Simulation summary

Task: estimate the HSE06-D3//r2SCAN+rVV10 result for SiH4 on non-crystalline Al2O3 with 7.2 F per nm² (coverage 0.90 per nm², intact) (remark: not checked against measurements; one small patch, and a learned potential made the glass; the surface is metastable, as it has a lower form).
Answer: adsorption energy, negative when adsorption is favourable -0.52 eV

Task: estimate the r2SCAN+rVV10 result for the reaction O-H* + MoO2Cl2 → O-MoO2Cl* + HCl at a full inhibitor layer of bis(dimethylamino)dimethylsilane (bound by SiMe2(NMe2)2 + H* → SiC4H12N* + C2H7N; 2.3 per nm²) on monoclinic ZrO2(-111), hydroxylated (4.5 bridging OH per nm²) (1.33 nm² cell) (remark: not checked against measurements; other bonds change too; the reference layer relaxed to a lower form).
Answer: reaction energy to the fully separated products, referenced to the separated reactants 0.72 eV